GGA-PBEsol predicts that Zn diffusion along the Σ17 (410)[001] symmetric tilt grain boundary in fcc Cu (remark: the same calculation in r2SCAN missed its lab check) has a segregation energy from its most stable site in bulk Cu (negative if bound) of -0.21 eV.